DFT results

(2×1)-reconstructed Si(100) surface with each dimer atom capped by a single F, etch step (*Si)SnF3 + HF(g) → *SiH + SnF4(g) (HF breaking the last Sn-Si back bond; once the site has reacted with 2 F2; Sn in place of the reacting Si atom), 1.18 nm² cell by r2SCAN+rVV10 (remark: its k-points omit Γ, so the gap may be too wide; may include the relief of strain in an etched pit) → vacuum-aligned highest occupied level of the product slab, free of gaseous products -6.77 eV, lowest unoccupied orbital energy ε_LUMO of the slab relative to E_vac (post-step, any volatile product removed) -5.14 eV